With r²SCAN+rVV10, we obtain for orthorhombic Rh₂IrPt₄Cu₂ [Immm] a total magnetic moment per atom of 0.00 μB/atom.
Calculations on tetragonal NaSbN₂ [I4̄2d] with r2SCAN yield a total magnetic moment per atom of 0.00 μB/atom.
Calculations on tetragonal ScHf₂Ti₅N₈ [I4/mmm] with PBEsol yield a total magnetic moment per atom of 0.00 μB/atom.
Calculations on CaBe2N2 [I4/mcm] with r2SCAN yield a total magnetic moment per atom of 0.00 μB/atom.
With r²SCAN+rVV10, we obtain for cubic LuRh₃B [Pm3̄m] (remark: the magnetic order is undecided) a total magnetic moment per atom of 0.08 μB/atom.
With PBEsol, we obtain for Zr4C3S [R-3m] a total magnetic moment per atom of 0.00 μB/atom.
Calculations on rhombohedral Ba₂P [R3̄m] with optB86b-vdW yield a total magnetic moment per atom of 0.00 μB/atom.
With r²SCAN+D4, we obtain for Ge2AsP [Pnma] a total magnetic moment per atom of 0.00 μB/atom.
With r2SCAN, we obtain for NiAs-type titanium monoselenide a total magnetic moment per atom of 0.00 μB/atom.
Calculations on rhombohedral TlBiO₂ [R3̄m] with r2SCAN yield a total magnetic moment per atom of 0.00 μB/atom.
Calculations on Sc7Ru6N2 [I4/mmm] with r²SCAN+rVV10 (remark: the magnetic order is undecided) yield a total magnetic moment per atom of 0.00 μB/atom.
Calculations on tetragonal Zr₄CoP [P4/mcc] with r2SCAN (remark: the magnetic order is undecided) yield a total magnetic moment per atom of 0.01 μB/atom.
Calculations on tetragonal BaHg₂In₆ [P4/mmm] with PBEsol yield a total magnetic moment per atom of 0.00 μB/atom.
With r²SCAN+rVV10, we obtain for LiSr2CuN2 [C2/m] a total magnetic moment per atom of 0.00 μB/atom.
With r2SCAN, we obtain for tetragonal NaOs₂P₂ [I4/mmm] a total magnetic moment per atom of 0.00 μB/atom.
With r2SCAN, we obtain for Ta4NiBe [P4/mcc] a total magnetic moment per atom of 0.00 μB/atom.